Computed values

Q: What does BEEF-vdW give for Nb2PtNi in P4/mmm?
A: The electronic DOS in a window of about ±0.4 eV centered on the Fermi energy is 0.765 states/eV per atom.

Task: estimate the optB88-vdW result for a neutral Co-site vacancy (site 1 of 2) in RuCo2CuAl4 in P4/mmm (32 atoms/cell).
Answer: electronic DOS in a window of about ±0.4 eV centered on the Fermi energy 0.347 states/eV per atom

Task: estimate the LDA result for PtCuTe4 in P2/m.
Answer: electronic DOS in a window of about ±0.4 eV centered on the Fermi energy 0.504 states/eV per atom

Task: estimate the BEEF-vdW result for C substituting for B in Mn2Co21B6 in Fm-3m (1 in 6).
Answer: electronic DOS in a window of about ±0.4 eV centered on the Fermi energy 1.190 states/eV per atom, spin polarization near the Fermi level -36.12 %, total magnetic moment per cell 29.11 μ_B and maximum site-projected spin moment 3.120 μ_B

Task: estimate the r2SCAN result for a neutral Te-site vacancy in Sc5Ga2Te in Fmmm (32 atoms/cell).
Answer: electronic DOS in a window of about ±0.4 eV centered on the Fermi energy 1.032 states/eV per atom

Task: estimate the HSE06 result for a neutral Y-site vacancy in Y3Ir2NiAl3 in P31m (27 atoms/cell).
Answer: electronic DOS in a window of about ±0.4 eV centered on the Fermi energy 0.481 states/eV per atom

Task: estimate the LDA result for a neutral N-site vacancy (site 1 of 3) in Zr5TiN6 in P-3m1 (36 atoms/cell).
Answer: electronic DOS in a window of about ±0.4 eV centered on the Fermi energy 0.361 states/eV per atom

Task: estimate the r²SCAN+rVV10 result for a Br atom occupying a Te lattice site in 1T-SiTe2 (1 out of 18).
Answer: electronic DOS in a window of about ±0.4 eV centered on the Fermi energy 0.336 states/eV per atom

Q: What does HISS give for a Hf atom occupying a Ti lattice site in Ti2Rh4Ni2B in I4/mmm (1 out of 8)?
A: The electronic DOS in a window of about ±0.4 eV centered on the Fermi energy is 0.413 states/eV per atom.

Task: estimate the SCAN+rVV10 result for an Al atom occupying a Si lattice site (site 4 of 5) in GeSi5C6 in Cm (6.67% Al-doped).
Answer: electronic DOS in a window of about ±0.4 eV centered on the Fermi energy 0.062 states/eV per atom

Task: estimate the HSE06 result for a neutral Ag-site vacancy in Mg6RhAg in I4/mmm (72 atoms/cell).
Answer: electronic DOS in a window of about ±0.4 eV centered on the Fermi energy 0.293 states/eV per atom

Q: What does WC give for Hf3Pd3BiSb2 in P-62m?
A: The electronic DOS in a window of about ±0.4 eV centered on the Fermi energy is 0.619 states/eV per atom.